DFT results

rhombohedral ordered Si$_{0.5}$Ge$_{0.5}$ in R3, no. 146, Ge$_{\mathrm{Si}}^{0}$ (next to 4 Ge), 32 atoms per supercell by GGA-PBEsol -> near-Fermi-level density of states (DOS, window half-width ≈ 0.4 eV) 0.197 states/eV per atom
cubic Y$_{2}$FeGa$_{6}$ in Fm$\bar{3}$m, no. 225, (111) surface, film thickness 9.9 Å by HSE -> magnetization M 0.27 μB per atom
monoclinic PtNiGa in C2/m, no. 12 by GGA-PBEsol -> near-Fermi-level density of states (DOS, window half-width ≈ 0.2 eV) 0.449 states/eV per atom, G$_{VRH}$ 69.17 GPa, VRH-averaged elastic modulus E 186.9 GPa, Poisson's ratio ν$_{H}$ in the Hill approximation 0.351, v$_{L}$ (polycrystal) 4.699 km/s, transverse sound velocity v$_{t}$ of the polycrystalline aggregate 2.250 km/s
Ti2W in P21/m, (010) surface, 4.5 Å film by r2SCAN+SOC -> near-Fermi-level density of states (DOS, window half-width ≈ 0.2 eV) 1.456 states/eV per atom
V5Pd in C2/m by SevenNet-0 (machine-learned potential) -> cell volume per atom 13.9 Å^3/atom
monoclinic Zr$_{3}$Nb$_{2}$N$_{5}$ in C2/m, no. 12, (100) surface, film thickness 4.6 Å by r²SCAN -> near-Fermi-level density of states (DOS, window half-width ≈ 0.2 eV) 0.636 states/eV per atom
tetragonal ScZr$_{4}$Ru$_{5}$ in P4/mmm, no. 123, (110) surface, film thickness 4.6 Å by r²SCAN -> surface energy σ 2.15 J/m²
Ba5CaMg4 in P4/mmm by MACE-MPA-0 (machine-learned potential) -> cell volume per atom 42.9 Å^3/atom